hexagonal Zr₄Al₅C₇ in #194 by r2SCAN+rVV10 → density 5.03 g/cc, formation energy with respect to competing phases 43 meV/atom, E_coh 6.66 eV/atom, DOS at EF 0.15 per eV per atom
tetragonal LiCu₂TaS₄ in #111, temperature: 300 by DFT-r2SCAN → c-axis lattice thermal conductivity at 300 K from the Boltzmann transport equation with r2SCAN 2.00 W/m-K
monoclinic Ba₃LaAlTiO₈ in #7, temperature: 300 by DFT-r2SCAN → maximum over directions of the r2SCAN lattice thermal conductivity (LTC) at 300 K 1.34 W/m-K, lattice contribution to the thermal conductivity at 300 K (directional average, single isotope per element, r2SCAN + BTE) 1.22 W/m-K, four-phonon contribution to the total scattering rate of heat-carrying phonons at 300 K (BTE, r2SCAN) 11.9 %, cutoff MFP giving half of the total lattice thermal conductivity at 300 K by the BTE with the r2SCAN meta-GGA 19.5 nm, r2SCAN-BTE κl ∥ a at 300 K 1.12 W/m-K, lattice thermal cond. κ_latt ∥ b (T = 300 K, r2SCAN, Boltzmann eq.) 1.34 W/m-K
trigonal KAu₃SnSi₂Te₆ in #149, temperature: 300 by r2SCAN+rVV10 → largest eigenvalue of κ_lat (r2SCAN, phonon BTE, T = 300 K) 0.65 W/m-K, lattice contribution to the thermal conductivity at 300 K (directional average, single isotope per element, r2SCAN + BTE) 0.42 W/m-K, four-phonon contribution to the total scattering rate of heat-carrying phonons at 300 K (BTE, r2SCAN) 24.1 %, cutoff MFP giving half of the total lattice thermal conductivity at 300 K by the BTE with the r2SCAN meta-GGA 3.2 nm, r2SCAN-BTE κl ∥ a at 300 K 0.29 W/m-K, lattice thermal cond. κ_latt ∥ b (T = 300 K, r2SCAN, Boltzmann eq.) 0.29 W/m-K